Simulation summary

| compound | space group | system | theory | electronic DOS in a window of about ±0.4 eV centered on the Fermi energy [states/eV per atom] |
|---|---|---|---|---|
| Nb2Ti2MoWCo2 | P4mm | 1 + 1 superlattice | LDA | 0.922 |